Calculated properties

formula & symmetry & case & theory & result \\
\hline
B2 MgAg & Pm-3m & (110)-plane biaxial strain: +0.8% & EAM (force field) & energy relative to the unstrained structure 1.026 meV atom⁻¹; average in-plane stress (tensile positive) 1.024 GPa \\
α-Sn & Fd-3m & (110)-plane biaxial strain: +0.8% & GFN1-xTB (tight binding) & energy relative to the unstrained structure 1.409 meV atom⁻¹; average in-plane stress (tensile positive) 0.775 GPa \\
TiSi$_{2}$C$_{3}$ & P3m1 & (0001)-plane biaxial strain: -0.75% & LDA & energy relative to the unstrained structure 1.889 meV atom⁻¹; average in-plane stress (tensile positive) -3.773 GPa \\
Zn$_{2}$SeTe & P-4m2 & (001)-plane biaxial strain: -1.2% & MACE-MPA-0 (machine-learned potential) & energy relative to the unstrained structure 1.451 meV atom⁻¹; average in-plane stress (tensile positive) -0.727 GPa \\
Ta & Im-3m & (001)-plane biaxial strain: -0.75% & EAM (force field) & energy relative to the unstrained structure 1.425 meV atom⁻¹; average in-plane stress (tensile positive) -1.679 GPa \\
B3 AlP & - & biaxially strained by +2% in the (001) plane, cell otherwise fixed & RPBE & energy relative to the unstrained structure 8.990 meV atom⁻¹; average in-plane stress (tensile positive) 3.305 GPa \\
MgZnSe2 & R-3m & +1.12% shear strain between [11-20] and [0001] & SevenNet-l3i5 (machine-learned potential) & energy relative to the unstrained structure 0.077 meV atom⁻¹; shear stress component 0.112 GPa \\
cubic GaP & - & (001)-plane biaxial strain: +1.6% & GFN1-xTB (tight binding) & energy relative to the unstrained structure 3.691 meV atom⁻¹; average in-plane stress (tensile positive) 1.616 GPa \\